Rh3Ga3Ge4 (Im-3m), (211) surface by r2SCAN → surface formation energy 1.23 J m⁻²
Te5Se (P2/c, monoclinic), (0 0 1) surface plane by r2SCAN → surface formation energy 0.06 J m⁻²
TaMo2Si6 (I4/mmm, tetragonal), (1 0 9) surface plane by r2SCAN → surface formation energy 2.30 J m⁻²
Na2LaO2 (P-3m1, trigonal), (0001) surface plane by r²SCAN+rVV10 → surface formation energy 0.38 J m⁻²
half-Heusler ZrRhBi, (3 3 1) surface plane by r2SCAN (remark: may be polar) → surface formation energy 1.66 J m⁻²
Cs2MgSnTe4 (I-42m, tetragonal), (1 0 0) surface plane by r²SCAN+rVV10 → surface formation energy 0.28 J m⁻²
Cs8Ga27Sb19 (R3), (10-11) surface by r²SCAN+rVV10 (remark: may be polar) → surface formation energy 0.60 J m⁻²
LiTiWCo2As3 (P3m1, trigonal), (0001) surface plane, non-spin-polarized by r2SCAN (remark: may be polar) → surface formation energy 0.43 J m⁻²
ordered Hf0.5Zr0.5Au3 (Pmm2, orthorhombic), (0 1 0) surface plane by r2SCAN → surface formation energy 1.38 J m⁻²
GaAlSi2As2 (P6_3mc, hexagonal), (20-21) surface plane by r²SCAN+rVV10 (remark: may be polar) → surface formation energy 1.22 J m⁻²
CuMg2AlS4 (Pmn2_1, orthorhombic), (0 1 0) surface plane by r2SCAN → surface formation energy 0.61 J m⁻²
trifluorochlorosilane (R3m, rhombohedral), (11-23) surface plane by r²SCAN+rVV10 → surface formation energy 0.09 J m⁻²
SrCaMn2Bi2H2 (Pmma), (112) surface by r2SCAN → surface formation energy 0.51 J m⁻²
CaAuSn (F-43m, cubic), (1 0 0) surface plane by r2SCAN → surface formation energy 0.79 J m⁻²
Zn4B6O12Se (I-43m), (110) surface by r2SCAN → surface formation energy 1.14 J m⁻²
Ba2SnSbN (R3m, rhombohedral), (01-18) surface plane by r²SCAN+rVV10 (remark: perhaps lowered by a distortion) → surface formation energy 0.58 J m⁻²